First-principles data

Compound & Symmetry & System & Functional & Calculated band gap [eV] \\
\hline
N3 Sc2 Y1 & P$\bar{3}$m1 & at 6 GPa & SCAN & 0.3 \\